the gas-phase reaction Rh(Me-amd)(CO)2 + H2 → RhH(CO)2 + HMe-amd, Me-amd: N,N'-dimethylacetamidinato; transition-state theory on ωB97M-V//PBE0-D3(BJ) (remark: not checked against measurements; the saddle lies below the separated products; a lower saddle may have been missed; oxidative addition wasn't searched); log10 k_eff (s⁻¹) per molecule at 100 Pa co-reactant pressure and 400 °C -2.0
gas-phase reaction TaMe5 + HF → TaMe4F + CH4; transition-state theory on CCSD(T)//PBE0-D3(BJ) (remark: not checked against measurements; the reactants first form a complex; the barrier from the reactants' complex may be much higher); log10 k_eff (s⁻¹) per molecule at 100 Pa co-reactant pressure and 200 °C 2.6; log10 k_eff (s⁻¹) per molecule at 100 Pa co-reactant pressure and 300 °C 2.6; log10 k_eff (s⁻¹) per molecule at 100 Pa co-reactant pressure and 400 °C 2.5
gas-phase reaction NiF2 + SiH4 → NiHF + SiH3F; transition-state theory on CCSD(T)//PBE0-D3(BJ) (remark: not checked against measurements; the program warned about an electronic state; oxidative addition wasn't searched); log10 k_eff (s⁻¹) per molecule at 100 Pa co-reactant pressure and 200 °C 2.9; log10 k_eff (s⁻¹) per molecule at 100 Pa co-reactant pressure and 300 °C 3.0; log10 k_eff (s⁻¹) per molecule at 100 Pa co-reactant pressure and 400 °C 3.2
gas-phase reaction Al(iPr-amd)3 + H2O → Al(OH)(iPr-amd)2 + HiPr-amd, iPr-amd: N,N'-diisopropylacetamidinato; transition-state theory on r2SCAN-D4//PBE0-D3(BJ) (remark: not checked against measurements; the barrier from the reactants' complex may be much higher); log10 k_eff (s⁻¹) per molecule at 100 Pa co-reactant pressure and 200 °C -2.8; log10 k_eff (s⁻¹) per molecule at 100 Pa co-reactant pressure and 300 °C -1.9; log10 k_eff (s⁻¹) per molecule at 100 Pa co-reactant pressure and 400 °C -1.3